First-principles data

Crystal & Symmetry & System & Functional & Remark & Result \\
\hline
monoclinic Ni$_{5}$Al$_{6}$O$_{14}$ & P2/m, No. 10 & - & r2SCAN meta-GGA & - & ΔH$_{f}$ -2.43 eV atom⁻¹ \\
monoclinic Tm$_{2}$CuFeO$_{6}$ & P2$_{1}$/c, No. 14 & - & r2SCAN+U & - & density 8.54 g/cm^3; signed distance to the hull of all other phases (positive above) 36 meV per atom \\
tetragonal La$_{2}$InO$_{2}$ & I4/mmm, No. 139 & - & r2SCAN meta-GGA & - & density 5.93 g/cm^3; signed distance to the hull of all other phases (positive above) 20 meV per atom; cohesive energy E$_{c}$ 5.85 eV atom⁻¹ \\
monoclinic gallium(II) telluride & C2/m, No. 12 & - & r2SCAN's bands fitted to HSE06's (with spin-orbit coupling) & - & E$_{CBM}$ − E$_{VBM}$ of the bands used (HSE06+SOC) 1.61 eV \\
cubic Cu$_{3}$WO$_{6}$ & Pa$\bar{3}$, No. 205 & temperature: 300 & r2SCAN+U & without scattering by spins & largest eigenvalue of κ$_{lat}$ (r2SCAN+U, phonon BTE, T = 300 K) 1.60 W m-1 K-1; directionally averaged isotopically pure lattice thermal conductivity κ$_{lat}$ at room temperature from the Boltzmann transport equation with r²SCAN+U 1.60 W m-1 K-1; κ$_{L}$ along a at room temperature (BTE, r2SCAN+U) 1.60 W m-1 K-1; r2SCAN+U phonon thermal conductivity in the b direction at room temperature from the Boltzmann transport equation 1.60 W m-1 K-1; r²SCAN+U Boltzmann transport lattice thermal conductivity κ$_{lat}$ along [001] at room temperature 1.60 W m-1 K-1 \\
tetragonal MoReSi$_{2}$ & P4mm, No. 99 & (1 1 0) face & r2SCAN meta-GGA & - & vacuum work function 4.55 eV \\
CoSn3F3 & R3m & - & r2SCAN+rVV10, calibrated & - & ¹¹⁹Sn Mössbauer isomer shift 2.60 mm/s \\
BaCd2Zn2Se4S & P-4m2 & - & r2SCAN+rVV10 & - & shear modulus 23 GPa; Young modulus 61 GPa \\